## α-cristobalite SiO$_{2}$(101) with single silanols (one OH per surface Si) at 4.9 per nm², reaction O-WCl4* + H2 → O-WHCl3* + HCl (co-reactant's ligand exchange; following O-H* + WCl5 → O-WCl4* + HCl; the grafted W is bonded to one O and one OH of the surface), 1.63 nm² supercell
r2SCAN+rVV10 results
ZPE correction to the activation barrier, relative to the adsorbed state: 0.01 eV
ΔE$_{ZPE}$ of the TS with respect to the separated reactants: 0.07 eV
zero-point vibrational contribution to ΔE$_{ads}$ in the pre-reaction state: 0.07 eV
zero-point vibrational energy (ZPVE) correction to the reaction energy between separated reactants and separated products: 0.05 eV

## otherwise clean Ge(001)-(2×1) surface, reaction CH(CH3)2* → H* + C3H6(g) (β-hydride elimination; the group's β H atom goes to a surface Ge atom that is two bonds from its site) at the two atoms of one dimer (Ge-CH(CH3)2 and Ge-H), 2.56 nm² supercell
r2SCAN+rVV10 results
ZPE correction to the barrier: -0.19 eV
zero-point energy correction to the reaction energy to the separated products: -0.18 eV